Computed values

## ordered Sn0.3125Ge0.6875 (P-4m2, tetragonal), neutral Sn vacancy defect (site 2 of 3), 32-atom supercell, Sn-rich conditions
r²SCAN+D3(BJ)-ATM results
E_form: 2.7 eV

## Au4SrAs2 (P4_2/mnm, tetragonal), neutral Au-on-As antisite defect, 28-atom supercell
HSE06 results
electronic density of states near the Fermi level (within about 0.4 eV): 0.202 states/eV per atom

## Ca2VO3 (C2/m), Ti substituting for V, 1 in 8
HSE06 results
lattice parameter a: 5.681 Å
cell parameter along the b axis: 3.290 Å
length of lattice vector c: 7.891 Å
average distance from the impurity site to the 6 nearest atoms: 2.228 Å
relative change in volume per atom: 0.232 %

## (1 0 0) AlInCu2Te4 surface (I-42m, tetragonal), 6.1 Å thick film
HISS results
computed direct gap Eg,dir: 2.074 eV